First-principles data

Compound & Space group & System & Method & Remark & ω_max(Γ) [cm⁻¹] \\
\hline
BaN2 & C2/c & - & r²SCAN & without LO-TO splitting & 1610 \\
TaNi5 & F-43m & under uniaxial strain of -1.2% in the [111] direction & GGA-PBEsol & without LO-TO splitting & 472 \\